DFT results

When a (010)-oriented surface of PdPtSi2 (P2_1/m) (5.3 Å thick film) is calculated with SevenNet-l3i5 (machine-learned potential), the surface formation energy is 1.27 J/m2.

When a neutral arsenic vacancy defect (Vac_As) in ordered InAs0.25Sb0.75 (P-4m2) (32-atom supercell, referenced to the pure elements) is calculated with PBE (remark: doubtful), the energy of formation is 1.97 eV.

We ran PBEsol on a (110)-oriented surface of CoCuNi (Imm2) (10.1 Å thick film) and found that its theoretical bandgap energy is 0.00 eV.

We ran rev-vdW-DF2 on bromine on the sulfur site (Br_S) (next to 1 Zr) in ordered PbZr0.5Ti0.5O2S (I4mm) (substitution level 1/6) and found that its theoretical largest energy gap near the Fermi level is 1.335 eV and its theoretical highest occupied to lowest unoccupied eigenvalue gap is 0.000 eV.

When ordered Zr0.5Ti0.5O2 (Pmc2_1) is calculated with PBE (remark: doubtful: it includes the strain energy of another functional's geometry), the formation energy from the elements is -3.16 eV per atom. As measured, ZrTiO4 (Pbcn) has a formation enthalpy of -2024.1 kJ/mol (298 K).

We ran PBE on ordered Mg0.5Zn0.5Te (R3m) and found that its theoretical bandgap energy is 1.60 eV.

We ran SevenNet-l3i5 (machine-learned potential) on a neutral zirconium antisite on the titanium site (Zr_Ti) in ordered Zr0.5Ti0.5N (P4/mmm) (32-atom supercell, referenced to the pure elements) and found that its energy of formation is -0.02 eV.

When Au2LiMg3 (P-3m1) is calculated with PBEsol, the cell volume per atom is 17.3 Å³/atom.